Formula & Space group & Functional & Formation energy [eV per atom] \\
\hline
MnAl$_{9}$Si$_{2}$ & P-3m1, trigonal & DFT (r2SCAN) & 0.04 \\